{"formula": "Cu2La2Mg (201)", "sg": "P4/mbm, #127", "xc": "RPBE", "barrier to splitting adsorbed NH3 in RPBE [eV]": 1.02, "barrier to splitting gaseous NH3 in RPBE [eV]": 0.47, "energy of NH3's fragments side by side in RPBE [eV]": -1.15, "transition-state energy for splitting NH3 in RPBE [eV]": 0.47, "adsorption energy of whole NH3 in RPBE [eV]": -0.56}